Simulation summary

A surface Mg atom (bonded to 5 O, and to F of the adsorbate; 0.3 Å above the adsorbate-free surface's top heavy atom) beside reacted XeF2 (split into Xe (with no bond to the surface) and 2 × F (on Mg)) on bare MgO(100) (coverage 0.71 per nm²) was studied in r2SCAN ΔSCF on r2SCAN+rVV10 geometries (remark: its lab check passed, but had no case like this; its calibration, in a metal, may not carry over; other products may be lower), where its E_B(Mg 2p3/2) (adsorbate-free surface E_vac = 0, calibrated to one experimental line) equals 53.89 eV.